When an interstitial H atom next to an interstitial H atom (H_i–H_i) in alpha-Al2O3 (charge +1, spin 1/2, about C1 symmetry, nucleus: O with 1 H at 1.76 Å and 4 Al at 1.87 to 2.01 Å, 1.76 Å from the atom with the most spin) is calculated with HSE06 (remark: this charge is never the stable one), the PAW-sphere p spin population of the atom is 0.075 electrons. When an interstitial Cu atom next to C on the O site (Cu_i–C_O) in alpha-quartz SiO2 (P3_221) (charge +1, spin 1, about C1 symmetry, nucleus: O with 2 Si at 1.60 to 1.62 Å, 2.84 Å from the atom with the most spin) is calculated with HSE06 (remark: the ground state is unsure), the PAW-sphere p spin population of the atom is 0.022 electrons. When Si on the Hf site (SiHf) in ferroelectric orthorhombic HfO2 (charge -1, spin 1/2, about C1 symmetry, nucleus: O with 3 Hf at 2.06 to 2.12 Å, 2.79 Å from the atom with the most spin) is calculated with HSE06 (remark: the electron may be partly the host's own), the PAW-sphere p spin population of the atom is 0.015 electrons. We ran HSE06 on C on the Si site next to B on the Si site (CSi–BSi) in beta-Si3N4 (P6_3/m) (charge 0, spin 1/2, about C1 symmetry, nucleus: N with 2 Si at 1.72 Å, with the most spin) and found that its PAW-sphere p spin population of the atom is 0.509 electrons.